Simulation summary

Task: estimate the r2SCAN+rVV10 result for Pt₂FrSe₃ (space group R3̄m).
Answer: avg. Bader vol. (Fr) 41.9 Å³, avg. Bader vol. (Pt) 21.0 Å³ and avg. Bader vol. (Se) 28.5 Å³

Task: estimate the r2SCAN+rVV10 result for Bi₂Ba₂S₅ (space group C2/m).
Answer: avg. Bader vol. (Ba) 27.9 Å³, avg. Bader vol. (Bi) 22.8 Å³ and avg. Bader vol. (S) 33.2 Å³

Q: What does DFT (r2SCAN) give for Mg4IrPtGe2 (space group P-6m2)?
A: The avg. Bader vol. (Mg) is 6.3 Å³, the avg. Bader vol. (Ir) is 36.9 Å³, the avg. Bader vol. (Pt) is 34.7 Å³ and the avg. Bader vol. (Ge) is 21.3 Å³.

Q: What does DFT (r2SCAN) give for Zn₃AgSc₂ (space group Fmmm)?
A: The avg. Bader vol. (Sc) is 11.9 Å³, the avg. Bader vol. (Ag) is 23.8 Å³ and the avg. Bader vol. (Zn) is 19.3 Å³.

Task: estimate the DFT (r2SCAN) result for K2Pt(NO2)3Cl3 (space group P21/m).
Answer: avg. Bader vol. (K) 20.5 Å³, avg. Bader vol. (Pt) 14.5 Å³, avg. Bader vol. (N) 7.6 Å³, avg. Bader vol. (Cl) 31.9 Å³ and avg. Bader vol. (O) 15.5 Å³

Task: estimate the DFT (r2SCAN) result for InPbAgF₆ (space group P4₂nm).
Answer: avg. Bader vol. (Ag) 21.1 Å³, avg. Bader vol. (Pb) 22.7 Å³, avg. Bader vol. (In) 11.4 Å³ and avg. Bader vol. (F) 16.5 Å³

Task: estimate the r2SCAN+rVV10 result for B3S3Br3 (space group P21/c).
Answer: avg. Bader vol. (B) 4.4 Å³, avg. Bader vol. (S) 31.0 Å³ and avg. Bader vol. (Br) 38.3 Å³

Q: What does DFT (r2SCAN) give for AgTi₃ (space group Pm3̄n)?
A: The avg. Bader vol. (Ti) is 13.9 Å³ and the avg. Bader vol. (Ag) is 25.5 Å³.

Task: estimate the DFT (r2SCAN) result for Al₄Pd₃MgSr₂ (space group P4̄m2).
Answer: avg. Bader vol. (Sr) 18.8 Å³, avg. Bader vol. (Mg) 7.6 Å³, avg. Bader vol. (Pd) 32.9 Å³ and avg. Bader vol. (Al) 16.5 Å³

Task: estimate the r2SCAN+rVV10 result for PbFCl-type barium fluorobromide.
Answer: avg. Bader vol. (Ba) 24.4 Å³, avg. Bader vol. (Br) 36.1 Å³ and avg. Bader vol. (F) 14.2 Å³

Task: estimate the DFT (r2SCAN) result for Rh₂Zr₂La (space group I4/mmm).
Answer: avg. Bader vol. (La) 24.3 Å³, avg. Bader vol. (Zr) 16.3 Å³ and avg. Bader vol. (Rh) 28.3 Å³

Task: estimate the DFT (r2SCAN) result for Ti3Ni5 (space group P4/mmm).
Answer: avg. Bader vol. (Ti) 9.5 Å³ and avg. Bader vol. (Ni) 14.3 Å³